Computed values

r2SCAN on HSE06 geometries gives Zn(Si) in 4H-SiC (4H polytype, charge 0, spin 1, on the hexagonal site of Si, about Cs symmetry, nucleus: C with 3 Si at 1.84 to 1.87 Å and 1 Zn at 2.08 Å, 3.36 Å from the atom with the most spin, mean of 2 alike) a Voronoi spin population of the atom of 0.345 electrons.

HSE gives Mn(i) in diamond cubic Si (Fd-3m, cubic) (charge +2, spin 5/2, about Td symmetry, nucleus: Si with 4 Si at 2.35 to 2.43 Å and 1 Mn at 2.48 Å, 2.48 Å from the atom with the most spin, mean of 4 alike) a Voronoi spin population of the atom of 0.056 electrons, a spin-up minus spin-down s occupation in the atom's PAW sphere of -0.002 electrons, an integrated p spin density inside the atomic PAW sphere of 0.014 electrons and a Nd↑ − Nd↓ in the atom's PAW sphere of 0.005 electrons.

DD-PBE0 on HSE06 geometries predicts that a vacancy of O next to a vacancy of O in monoclinic HfO2 (P21/c) (charge -1, spin 1/2, on the O site with 4 Hf at a mean 2.20 Å and the O site with 4 Hf at a mean 2.20 Å, about Ci symmetry, nucleus: Hf with 7 O at 2.04 to 2.24 Å, 4.05 Å from the atom with the most spin, mean of 2 alike) has a Voronoi spin population of the atom of 0.002 electrons.

DD-PBE0 on HSE06 geometries gives the C(O)-N(O) associate in low quartz (SiO2) (charge 0, spin 1/2, about C1 symmetry, nucleus: Si with 3 O at 1.62 to 1.64 Å and 1 C at 1.87 Å, 1.87 Å from the atom with the most spin) a Voronoi spin population of the atom of 0.021 electrons.

DD-PBE0 on HSE06 geometries gives Zr(Si) in beta-Si3N4 (charge -1, spin 1/2, about Cs symmetry, nucleus: Si with 4 N at 1.73 to 1.74 Å, 4.59 Å from the atom with the most spin) a Voronoi spin population of the atom of 0.015 electrons.

r2SCAN on HSE06 geometries predicts that the Si(In)-O(i) associate in bixbyite In2O3 (Ia-3, cubic) (charge 0, spin 1/2, on the In site with 6 O at a mean 2.19 Å, about C1 symmetry, nucleus: O with 1 Si at 1.62 Å and 1 In at 2.47 Å, part of the defect, 2.09 Å from the atom with the most spin) (remark: this charge is never the stable one) has a Voronoi spin population of the atom of 0.291 electrons.